DFT results

the study of adsorption in HSE06 (starting from r2SCAN's structures) gives a (2 0 1)-oriented surface of orthorhombic ScTi₃N₄ [Cmmm] an adsorption energy of H by HSE06 of 0.14 eV, an adsorption energy of OH by HSE06 of -1.02 eV and an adsorption energy of H less that of OH by HSE06 of 1.16 eV. the study of adsorption in HSE06 (starting from r2SCAN's structures) gives a (0 0 1)-oriented surface of tetragonal AlTiN₂ [P4/mmm] (remark: on one of two sides that nearly tie) an adsorption energy of H by HSE06 of -0.68 eV, an adsorption energy of OH by HSE06 of -1.687 eV and an adsorption energy of H less that of OH by HSE06 of 1.01 eV. the study of adsorption in HSE06 (starting from r2SCAN+rVV10's structures) gives a (0 0 1)-oriented surface of tetragonal AgMg₂InTe₄ [I4̄2m] (slab: large) (remark: at this coverage) an adsorption energy of H by HSE06 of 1.37 eV. the study of adsorption in HSE06 (starting from r2SCAN's structures) gives a (1 1 2)-oriented surface of tetragonal YRh₃P [I4mm] an adsorption energy of H by HSE06 of -0.869 eV. the study of adsorption in HSE06 (starting from r2SCAN's structures) predicts that a (101̄0)-oriented surface of wurtzite gallium arsenide [P6₃mc] has an adsorption energy of H by HSE06 of 0.62 eV. the study of adsorption in HSE06 (starting from r2SCAN's structures) gives a (0001)-oriented surface of trigonal CuZr₄S₈ [P3m1] an adsorption energy of H by HSE06 of 0.84 eV, an adsorption energy of N by HSE06 of 0.43 eV and an adsorption energy of H less that of N by HSE06 of 0.413 eV. the study of adsorption in HSE06 (starting from r2SCAN's structures) gives a (112̄0)-oriented surface of rhombohedral Ca₁₃Au₇ [R3̄] an adsorption energy of H by HSE06 of -0.502 eV. the study of adsorption in HSE06 (starting from r2SCAN+rVV10's structures) predicts that a (1 0 0)-oriented surface of orthorhombic CdAlSbTe [Pmn2₁] (slab: large) has an adsorption energy of H by HSE06 of 0.41 eV. the study of adsorption in HSE06 (starting from r2SCAN's structures) predicts that a (0 3 1̄)-oriented surface of triclinic In₅SnSb₃Te [P1] (remark: on one of two sides that nearly tie) has an adsorption energy of H by HSE06 of 0.42 eV. the study of adsorption in HSE06 (starting from r2SCAN's structures) gives a (1 1 1)-oriented surface of orthorhombic LiIrB [Fddd] (remark: on one of two sides that nearly tie) an adsorption energy of H by HSE06 of -1.38 eV and an adsorption energy of H less that of S by HSE06 of 1.11 eV. the study of adsorption in HSE06 (starting from r2SCAN's structures) gives the (0001) surface of LiNbO2 [P63/mmc] (remark: at this coverage) an adsorption energy of H by HSE06 of 1.28 eV. the study of adsorption in HSE06 (starting from r2SCAN's structures) predicts that a (1 3 1̄)-oriented surface of monoclinic HfTi₂N [C2/m] has an adsorption energy of H by HSE06 of -1.56 eV, an adsorption energy of N by HSE06 of -4.44 eV and an adsorption energy of H less that of N by HSE06 of 2.879 eV. the study of adsorption in HSE06 (starting from r2SCAN's structures) predicts that the (11-21) surface of SmPdIn [P-62m] (remark: on one of two sides that nearly tie) has an adsorption energy of H by HSE06 of -0.59 eV, an adsorption energy of S by HSE06 of -2.325 eV and an adsorption energy of H less that of S by HSE06 of 1.74 eV. the study of adsorption in HSE06 (starting from r2SCAN's structures) predicts that a (101̄2)-oriented surface of hexagonal Nb₅N₆ [P6₃/mcm] has an adsorption energy of H by HSE06 of -0.79 eV, an adsorption energy of S by HSE06 of -1.85 eV and an adsorption energy of H less that of S by HSE06 of 1.06 eV. the study of adsorption in HSE06 (starting from r2SCAN+rVV10's structures) predicts that a (1 0 0)-oriented surface of monoclinic BiCuTe [C2/m] has an adsorption energy of H by HSE06 of 0.59 eV, an adsorption energy of Cl by HSE06 of -0.32 eV and an adsorption energy of H less that of Cl by HSE06 of 0.91 eV. the study of adsorption in HSE06 (starting from r2SCAN's structures) gives a (1 0 0)-oriented surface of orthorhombic gadolinium chromite (GdCrO₃) [Pnma] an adsorption energy of H by HSE06 of -0.46 eV. the study of adsorption in HSE06 (starting from r2SCAN's structures) predicts that the (10-10) surface of wurtzite InP [P63mc] has an adsorption energy of H by HSE06 of 0.15 eV. the study of adsorption in HSE06 (starting from r2SCAN+rVV10's structures) predicts that the (010) surface of Al3AsTe3 [Cm] (remark: at this coverage) has an adsorption energy of H by HSE06 of 0.63 eV. the study of adsorption in HSE06 (starting from r2SCAN's structures) gives a (2 0 1)-oriented surface of orthorhombic Tb₃ThN₄ [Cmmm] an adsorption energy of H by HSE06 of -0.27 eV. the study of adsorption in HSE06 (starting from r2SCAN's structures) gives the (112) surface of Zn2SeS [P-4m2] an adsorption energy of H by HSE06 of 1.65 eV. the study of adsorption in HSE06 (starting from r2SCAN's structures) gives the (112) surface of TmNi2Si2 [I4/mmm] an adsorption energy of H by HSE06 of -0.714 eV. the study of adsorption in HSE06 (starting from r2SCAN's structures) gives a (1 1 0)-oriented surface of orthorhombic Y₃GaO₆ [Cmc2₁] (remark: at this coverage) an adsorption energy of H by HSE06 of 1.10 eV. the study of adsorption in HSE06 (starting from r2SCAN+rVV10's structures) gives a (0 0 1)-oriented surface of anti-Ruddlesden-Popper Sr₄Sb₂O (remark: at this coverage) an adsorption energy of H by HSE06 of 1.27 eV. the study of adsorption in HSE06 (starting from r2SCAN's structures) predicts that a (022̄1)-oriented surface of rhombohedral ZrTi₆Sn₄ [R3̄m] has an adsorption energy of H by HSE06 of -1.32 eV.